r2SCAN on r2SCAN+rVV10 geometries predicts that a surface Ru atom (bonded to 2 H and 9 Ru, and to Br of the adsorbate; level with the adsorbate-free surface's top heavy atom; one of 3 alike) beside reacted Br2 (split into 2 × Br (on Ru)) on Ru(0001) with one fcc-bound H atom per top-layer Ru atom (coverage 0.99 × 10¹⁴ cm⁻²) (remark: other products may be lower) has a Bader charge on Ru in the ground state of 0.19 e and a final-state partial charge on Ru from Bader analysis, including the charge of the core hole of -0.12 e.